compound  symmetry  system  functional  remark  result  experimental value
PdNiGe2  P21/m  -  DFT (PBEsol)  -  mean bond length between the Pd site and its 10 nearest neighbours 2.678 Å  -
2H-ZnSe  -  -  DFT (LDA)  -  calculated Eg (direct) 1.129 eV  band gap 2.8 eV (wurtzite, 0 K, direct)
ordered Ge0.75Si0.25  R-3m  (0001) biaxial strain, ε = +1%  PET-MAD-S 1.6 (machine-learned potential)  without LO-TO splitting  maximum zone-center phonon frequency (no LO-TO splitting) 462 cm⁻¹  -
rutile MnF2  P42/mnm  (001) biaxial strain, ε = +2.4%  HSE03  not the ground state  calculated energy gap 3.56 eV  unstrained MnF2 (rutile, P42/mnm): band gap 9.0 eV
KLaHf2O6  P4/mmm  at 3 gigapascals  HSE06@PBE  -  calculated energy gap 5.28 eV  -
B2 RuAl  Pm-3m  -  DFT (PBE)  without LO-TO splitting  maximum zone-center phonon frequency (no LO-TO splitting) 309 cm⁻¹  -
ordered CdSe0.5Te0.5  R3m  (0001) biaxial strain, ε = +1%  r²SCAN+rVV10  -  elastic strain energy 1.498 meV/atom; average of the two in-plane principal stresses (tension taken as positive) 0.761 GPa  -
PdTe2  Pa-3  at 2 gigapascals  DFT (PBE)  -  minimum optical phonon frequency ω_min at the Γ point (imaginary modes negative) 37.89 cm⁻¹  -